Computed values

r2SCAN+U shifted to the HSE06 gap predicts that MgMnSnO4 [Imma] has a refractive index n along [100] at λ = 589 nm of 1.88, a n (E ∥ b, λ = 589 nm) of 1.92 and a refractive index for 589 nm light polarised parallel to the c-axis of 1.91.
r2SCAN gives Ta2NiRu5B2 [P4/mbm] a ΔH_f of -0.43 eV atom⁻¹.
r2SCAN+rVV10 predicts that Li(NH3)B3H8 [Cc] has a pressure coefficient of the band gap dE_g/dP of 6.4 meV/GPa, a calculated hydrostatic deformation potential of the gap (dE_g/dlnV) of -0.07 eV, a calculated volume deformation potential of the minimum direct band gap of -0.04 eV and a bulk modulus −V(∂P/∂V) of 10.2 GPa.
r2SCAN+U gives NaMoF6 [C2/m] a nearest-neighbour Mo–F distance of 1.88 angstrom and a nearest-neighbour Na–F distance of 2.25 angstrom.
r2SCAN predicts that TiTaInC [P-6m2] has a principal component of the electric field gradient at the titanium site of 1.97 ×10²¹ V/m², an asymmetry parameter of the electric field gradient at Ti of 0.00, a magnitude of e²qQ/h at the Ti site of 11.8 MHz, a highest ν_NQR(Ti) of 2.52 MHz, a principal component of the electric field gradient at the tantalum site of 12.9 ×10²¹ V/m² and an asymmetry parameter of the electric field gradient at Ta of 0.00.
r2SCAN predicts that NaCr2PaO8 [I-4m2] has a ΔH_f of -2.51 eV atom⁻¹.
r2SCAN+rVV10 shifted to the HSE06 gap gives K3Pm2TbTe6 [C2/m] a refractive index n for 589 nm light polarised normal to (001) of 2.60, a n (E ∥ b, λ = 589 nm) of 2.94 and a refractive index n along [100] at λ = 589 nm of 2.95.
r2SCAN predicts that SmCoGa5 [P4/mmm] has a ΔH_f of -0.45 eV atom⁻¹.